Simulation summary

## β-Al0.25In0.25Ga1.5O3/β-Ga2O3 heterostructure grown on β-Al0.25Ga1.75O3(−201)
a dielectric-dependent hybrid+SOC results
remark: this method failed a lab check: barrier for holes
hole barrier from the first layer into the second: 0.125 eV

## tetragonal iron platinum (101)/rutile-type ruthenium dioxide (101)
r2SCAN+rVV10 results
work of separation: 2.64 J/m²
shortest distance across: 1.97 Å
contact potential: -0.540 eV

## face-centered cubic gold(100)/cubic scandium nitride (100)
r2SCAN+rVV10 results
remark: this method failed a lab check: work of separation
work of separation: 1.27 J/m²

## Fm-3m Li2O(111) on Cm ScAl3N4(010) [wurtzite (11-20)]
r2SCAN+rVV10 results
work of separation: 1.26 J/m²
shortest distance across: 1.80 Å
interface dipole: -1.61 eV

## B3 aluminum antimonide (110)/orthorhombic lithium triborate (100)
r2SCAN+rVV10 results
work of separation: 0.795 J/m²
shortest distance across: 1.81 Å
interface dipole: 1.05 eV

## cubic zirconia(110)/rhombohedral indium borate (10-11)
r2SCAN+rVV10 results
work of separation: 1.73 J/m²
shortest distance across: 2.03 Å
interface dipole: 0.0514 eV

## I4/mcm Mo5Si3(110) on F-43m BeTe(110)
r2SCAN+rVV10 results
remark: this method failed a lab check: work of separation
work of separation: 1.66 J/m²

## In0.3125Ga0.6875As0.25Sb0.75/Al0.6875Ga0.3125As0.3125Sb0.6875 heterostructure grown on GaSb(001)
HSE06+SOC results
electron barrier from the first layer into the second: 0.645 eV
hole barrier from the first layer into the second: 0.290 eV
calculated first layer's gap: 0.313 eV
calculated second layer's gap: 1.25 eV

## Pt(001) on La2SiO5(100) (X1 oxyorthosilicate structure)
r2SCAN+rVV10 results
spacing: 2.20 Å

## monolayer GaSe on PdTe2
r2SCAN+rVV10 results
unrelaxed work of separation: 0.233 J/m²
spacing: 3.57 Å
work function of the contact: 4.79 eV
change of vacuum level on adding the sheet: -0.164 eV

## orthorhombic BaSiN2(010)/orthorhombic perovskite yttrium scandate (001), fit 2
r2SCAN+rVV10 results
work of separation: 0.772 J/m²
shortest distance across: 2.48 Å
interface dipole: -2.09 eV

## tetragonal barium peroxide (001)/orthorhombic ruthenium diphosphide (101)
r2SCAN+rVV10 results
work of separation: 1.02 J/m²
shortest distance across: 1.59 Å
interface dipole: -0.647 eV